Simulation summary

1. SnGeSi2O8 (P1): SevenNet-l3i5 (machine-learned potential) bulk modulus 24 GPa
2. monoclinic In16 S7 Se5 (Pm, monoclinic): SevenNet-0 (machine-learned potential) (remark: doubtful: it relaxed to a cell whose proportions differ from the given one's by over 8%) bulk modulus 23 GPa
3. rhombohedral Br6 Ge1 Zn1 (R3, rhombohedral): PBEsol+D3 bulk modulus 22 GPa
4. Li2Sb2Se3S (P1): PET-OMat-S (machine-learned potential) bulk modulus 20 GPa